First-principles data

## ErNbSi [P4/nmm]
r2SCAN results
formation energy: -0.72 eV/atom

## Ba2SrTi2O7 [I4/mmm]
r2SCAN results
formation energy: -3.35 eV/atom

## Sb2TeI [R-3m, #166]
r2SCAN+rVV10 results
formation energy: -0.17 eV/atom

## ScInO3 [R-3, #148]
r2SCAN results
formation energy: -2.82 eV/atom

## Sc4AsS3 [I4/mmm, #139]
r2SCAN results
formation energy: -1.99 eV/atom

## Cs2MgCl4 [I4/mmm, #139], without spin polarization
r2SCAN results
formation energy: -2.27 eV/atom

## AuAsSe [Pnma, #62]
r2SCAN+rVV10 results
formation energy: 0.06 eV/atom

## RbAgS3 [C2/c, #15]
r2SCAN results
formation energy: -0.50 eV/atom

## BaTa2O6 [P-31m]
r2SCANh results
formation energy: -3.28 eV/atom

## Ca7Mo4O19 [C2/m, #12]
r2SCAN results
formation energy: -2.75 eV/atom

## CaMg2N2 [P-3m1]
r2SCAN+rVV10 results
formation energy: -1.03 eV/atom

## Ag16Cu8P8PoS31 [P1, #1]
r2SCAN results
formation energy: -0.27 eV/atom

## KSr7Mg16O24 [Cm]
PBE0 results
formation energy: -2.64 eV/atom

## SrIrAl4Si2 [P4/mmm, #123]
r2SCAN results
formation energy: -0.61 eV/atom

## Ba3PbO4 [Pmn21, #31]
r2SCAN results
formation energy: -2.41 eV/atom

## Tm3Cu3Sb4 [I-43d, #220]
r2SCAN results
formation energy: -0.78 eV/atom

## Y7Pt2Se2 [Imm2]
r2SCAN results
formation energy: -1.27 eV/atom

## KHf4S8 [R-3m, #166]
r2SCAN+rVV10 results
formation energy: -1.83 eV/atom

## Sc6Ru7Ga16 [Fm-3m, #225]
r2SCAN results
formation energy: -0.56 eV/atom

## Mn3Al2Ge [C2/m, #12]
r2SCAN results
formation energy: -0.25 eV/atom

## CoGa3(NO2)4(NO3)16 [C2]
r2SCAN+rVV10 results
formation energy: -0.44 eV/atom

## Ba2Zn3Ge5 [Ibam, #72]
r2SCAN results
formation energy: -0.38 eV/atom

## Ba3ZrNb2O9 [P63/mmc, #194]
HSE06 results
formation energy: -3.06 eV/atom

## LuZnFeO4 [R3m]
r2SCAN+U results
formation energy: -2.48 eV/atom

## PbInTe2 [R-3m, #166]
r2SCAN+rVV10 results
formation energy: -0.41 eV/atom

## KTmO2 [R-3m, #166]
r2SCAN results
formation energy: -3.10 eV/atom

## Bi2SeS2 [Pnma, #62], without spin polarization
r2SCAN results
formation energy: -0.42 eV/atom

## ScW24Mo7 [Fm-3m, #225]
r2SCAN results
formation energy: 0.01 eV/atom

## Mn7Ru3 [P21, #4]
r2SCAN results
formation energy: -0.11 eV/atom

## Zr26FeP27 [Fm-3m, #225]
PBEsol results
formation energy: -1.38 eV/atom

## Sr2Zn3As2O2 [I4/mmm]
HSE06 results
formation energy: -1.39 eV/atom

## RaBe(AsO4)F [Cc]
r2SCAN+rVV10 results
formation energy: -2.68 eV/atom